polar orthorhombic (Pca21) ZrO2 with Zn on 3.12% of the cation sites and Mo on 3.12% of the cation sites, stress-free, one quasi-random Zr30ZnMoO64 cell, uniform polarization reversal through the tetragonal structure; DFT (LDA) (remark: the same calculation in r2SCAN+rVV10 missed its lab check; real films switch at far lower fields); intrinsic coercive field from max. dE/dP along the path, forward switching: 8.1 MV/cm; intrinsic E_c from the steepest slope of the path (backward): 8.1 MV/cm
Pca2₁ ZrO2 with 6.25% In on cation sites, compensated by vacancies on 1.56% of O sites, uniform switching through the tetragonal structure, (001) film, ε_biax = -2%, one quasirandom Zr30In2O63 cell; DFT-PBEsol (remark: the same calculation in r2SCAN+rVV10 missed its lab check; real films switch at far lower fields); intrinsic coercive field from max. dE/dP along the path, forward switching: 7.9 MV/cm; intrinsic E_c from the steepest slope of the path (backward): 8.8 MV/cm
Pca2₁ ZrO2 with 6.25% Eu on cation sites, compensated by vacancies on 1.56% of O sites, cell relaxed to zero stress, single Zr30Eu2O63 SQS, all units switched together through Pbcm, oxygen penetrating the cation planes; DFT-PBEsol (remark: the same calculation in r2SCAN+rVV10 missed its lab check; real films switch at far lower fields); intrinsic coercive field from max. dE/dP along the path, forward switching: 15.9 MV/cm; intrinsic E_c from the steepest slope of the path (backward): 14.6 MV/cm
Pca2₁ Hf0.5Zr0.5O2 with 12.5% Cr on cation sites, compensated by vacancies on 3.12% of O sites, cell relaxed to zero stress, single Hf14Zr14Cr4O62 SQS, all units switched together through Pbcm, oxygen penetrating the cation planes; DFT-PBEsol (remark: the same calculation in r2SCAN+rVV10 missed its lab check; real films switch at far lower fields); intrinsic coercive field from max. dE/dP along the path, forward switching: 18.4 MV/cm; intrinsic E_c from the steepest slope of the path (backward): 20.9 MV/cm
polar orthorhombic (Pca21) HfO2 with Er on 6.25% of the cation sites and compensating vacancies on 1.56% of the O sites, (111) film at 0% biaxial strain, one quasi-random Hf30Er2O63 cell, uniform polarization reversal through the tetragonal structure; DFT-PBEsol (remark: the same calculation in r2SCAN+rVV10 missed its lab check; real films switch at far lower fields); intrinsic coercive field from max. dE/dP along the path, forward switching: 14.3 MV/cm; intrinsic E_c from the steepest slope of the path (backward): 13.0 MV/cm
polar orthorhombic (Pca21) HfO2 with Ho on 12.5% of the cation sites and compensating vacancies on 3.12% of the O sites, stress-free, one quasi-random Hf28Ho4O62 cell, uniform polarization reversal with the polar and spacer layers swapping roles; DFT-r2SCAN (remark: the same calculation in r2SCAN+rVV10 missed its lab check; real films switch at far lower fields); intrinsic coercive field from max. dE/dP along the path, forward switching: 9.9 MV/cm; intrinsic E_c from the steepest slope of the path (backward): 3.8 MV/cm
ZrO2:(La,V) in the polar Pca2₁ phase, on 3.12% and 3.12% of cation sites respectively, cell relaxed to zero stress, single Zr30LaVO64 SQS, all units switched together through Pbcm, oxygen penetrating the cation planes; DFT-r2SCAN (remark: the same calculation in r2SCAN+rVV10 missed its lab check; real films switch at far lower fields); intrinsic coercive field from max. dE/dP along the path, forward switching: 13.0 MV/cm; intrinsic E_c from the steepest slope of the path (backward): 11.9 MV/cm
wurtzite-structure AlN containing 16.7 at.% calcium and 16.7 at.% zirconium relative to total cations, biaxially strained (+1%) (0001) film, single Al32Ca8Zr8N48 SQS, coherent polarization reversal through the layered hexagonal phase; r2SCAN+rVV10 (remark: this method missed its lab check; real films switch at far lower fields); intrinsic coercive field from max. dE/dP along the path, forward switching: 23.7 MV/cm; intrinsic E_c from the steepest slope of the path (backward): 23.9 MV/cm
HfO2:(Sc,W) in the polar Pca2₁ phase, on 6.25% and 3.12% of cation sites respectively, cell relaxed to zero stress, single Hf29Sc2WO64 SQS, all units switched together through Pbcm, oxygen penetrating the cation planes; DFT-r2SCAN (remark: the same calculation in r2SCAN+rVV10 missed its lab check; real films switch at far lower fields); intrinsic coercive field from max. dE/dP along the path, forward switching: 18.7 MV/cm; intrinsic E_c from the steepest slope of the path (backward): 18.5 MV/cm
Hf0.5Zr0.5O2:(Al,W) in the polar Pca2₁ phase, on 6.25% and 3.12% of cation sites respectively, zero external stress, one special quasi-random Zr15Hf14Al2WO64 cell, domain-wall-free switching with interchange of the spacer and polar layers; r2SCAN+rVV10 (remark: this method missed its lab check; another path to the same state is lower; real films switch at far lower fields); intrinsic coercive field from max. dE/dP along the path, forward switching: 9.7 MV/cm; intrinsic E_c from the steepest slope of the path (backward): 9.4 MV/cm
wurtzite-structure AlN containing 8.33 at.% beryllium and 8.33 at.% titanium relative to total cations, 0 GPa, one Al40Be4Ti4N48 quasirandom supercell, spatially uniform +P to −P switching through P6_3/mmc; DFT-r2SCAN (remark: the same calculation in r2SCAN+rVV10 missed its lab check; real films switch at far lower fields); intrinsic coercive field from max. dE/dP along the path, forward switching: 22.3 MV/cm; intrinsic E_c from the steepest slope of the path (backward): 22.0 MV/cm
polar orthorhombic (Pca21) HfO2 with Ba on 6.25% of the cation sites and Nb on 12.5% of the cation sites, stress-free, one quasi-random Hf26Nb4Ba2O64 cell, uniform polarization reversal with oxygen crossing the cation planes, through Pbcm; r2SCAN+rVV10 (remark: this method missed its lab check; real films switch at far lower fields); intrinsic coercive field from max. dE/dP along the path, forward switching: 13.8 MV/cm; intrinsic E_c from the steepest slope of the path (backward): 14.8 MV/cm
polar orthorhombic (Pca21) ZrO2 with Al on 6.25% of the cation sites and Ta on 6.25% of the cation sites, (001) film at -2% biaxial strain, one quasi-random Zr28Al2Ta2O64 cell, uniform polarization reversal with oxygen crossing the cation planes, through Pbcm; DFT (LDA) (remark: the same calculation in r2SCAN+rVV10 missed its lab check; real films switch at far lower fields); intrinsic coercive field from max. dE/dP along the path, forward switching: 13.0 MV/cm; intrinsic E_c from the steepest slope of the path (backward): 12.3 MV/cm
wurtzite-type AlN containing Si at 6.25% of cation sites and charge-balancing cation vacancies at 2.08% of cation sites, biaxially strained (+1%) (0001) film, single Al44Si3N48 SQS, coherent polarization reversal through the layered hexagonal phase; DFT (LDA) (remark: the same calculation in r2SCAN+rVV10 missed its lab check; real films switch at far lower fields); intrinsic coercive field from max. dE/dP along the path, forward switching: 30.3 MV/cm; intrinsic E_c from the steepest slope of the path (backward): 30.4 MV/cm
wurtzite-structure AlN containing 4.17 at.% strontium and 4.17 at.% germanium relative to total cations, 0 GPa, one Al44Sr2Ge2N48 quasirandom supercell, spatially uniform +P to −P switching through P6_3/mmc; r2SCAN+rVV10 (remark: this method missed its lab check; real films switch at far lower fields); intrinsic coercive field from max. dE/dP along the path, forward switching: 34.8 MV/cm; intrinsic E_c from the steepest slope of the path (backward): 35.6 MV/cm
Hf0.5Zr0.5O2:(Mg,Ta) in the polar Pca2₁ phase, on 3.12% and 6.25% of cation sites respectively, zero external stress, one special quasi-random Zr15Hf14Ta2MgO64 cell, domain-wall-free switching with interchange of the spacer and polar layers; r2SCAN+rVV10 (remark: this method missed its lab check; another path to the same state is lower; real films switch at far lower fields); intrinsic coercive field from max. dE/dP along the path, forward switching: 14.9 MV/cm; intrinsic E_c from the steepest slope of the path (backward): 13.5 MV/cm